DFT results

[DFT-PBEsol] Ta10Nb in C2/m, (0 0 1) face, 7.1 Å film: work function = 3.89 eV
[r2SCAN+D3(BJ)] ScPd2AgGa2 in P-3m1, (10-10) face, 7.6 Å film: density of states within about 0.2 eV of the Fermi level = 0.565 states/eV per atom